Computed values

[PET-OMat-S (machine-learned potential)] Ga2S3 [I41md], zinc on the gallium site (Zn(Ga)), 1 in 16: substitutional energy = 0.7 eV
[DFT (PBEsol)] famatinite-type Cu3SbSe4, vanadium on the antimony site, 1 in 4: substitutional energy = -0.9 eV
[DFT (LDA)] HfCu2 [P6/mmm], Au substituting for Cu, 1 in 24 (remark: doubtful: it includes the strain energy of another functional's geometry): substitutional energy = -0.5 eV
[hybrid DFT (HSE06)] MoIrO6 [P4/mnc], platinum on the iridium site (Pt(Ir)), 1 in 4 (remark: doubtful: the cell isn't fully relaxed): substitutional energy = 1.6 eV
[vdW-DF-cx] AgCu2Ga2 [P4/mbm], zinc on the copper site (Zn(Cu)), 1 in 12 (remark: doubtful: it includes the strain energy of another functional's geometry): substitutional energy = 0.4 eV
[PET-MAD-S 1.6 (machine-learned potential)] Nb3B4 [C2/m], chlorine on the boron site (Cl(B)) (9-fold site), 1 in 20: substitutional energy = 4.6 eV
[optB88-vdW] Ti5Se4 [I4/m], magnesium on the titanium site (Mg(Ti)) (12-fold site), 1 in 15 (remark: doubtful: it includes the strain energy of another functional's geometry): substitutional energy = 1.4 eV
[DFT (PBEsol)] Al2CO [I-42d], fluorine on the oxygen site (F(O)), 1 in 8: substitutional energy = 2.4 eV
[rev-vdW-DF2] MgWRh6 [P4/mmm], calcium on the magnesium site (Ca(Mg)), 1 in 4 (remark: doubtful: it includes the strain energy of another functional's geometry): substitutional energy = 0.4 eV
[r2SCAN+rVV10] MgZnGa6 [P4/mmm], tin on the gallium site (Sn(Ga)) (next to 8 Ga, 2 Mg and 2 Zn), 1 in 24 (remark: doubtful): substitutional energy = 0.3 eV
[DFT (LDA)] Ga4NAs2Sb [I-42m], O substituting for N, 1 in 4 (remark: doubtful: it includes the strain energy of another functional's geometry): substitutional energy = -1.5 eV
[rev-vdW-DF2] Cs2PbPdCl6 [Fm-3m], Pt substituting for Pd, 1 in 4 (remark: doubtful: it includes the strain energy of another functional's geometry): substitutional energy = 0.8 eV
[PET-OMAD-S (machine-learned potential)] Ti2Ni2Ag [P4/mbm], niobium on the titanium site (Nb(Ti)), 1 in 12: substitutional energy = 0.7 eV
[PET-OMat-S (machine-learned potential)] Pt2S2SeTe [P3m1], antimony on the tellurium site (Sb(Te)) (site 2 of 2), 1 in 6 (remark: doubtful: it includes the strain energy of another functional's geometry): substitutional energy = 0.1 eV
[PET-OMat-S (machine-learned potential)] half-Heusler TiPtGe, gadolinium on the titanium site (Gd(Ti)), 1 in 8: substitutional energy = 0.4 eV
[r2SCAN+SOC] Pd2BiO4 [P-1], lead on the palladium site (Pb(Pd)) (site 3 of 4), 1 in 8 (remark: doubtful: it includes the strain energy of another functional's geometry): substitutional energy = -0.1 eV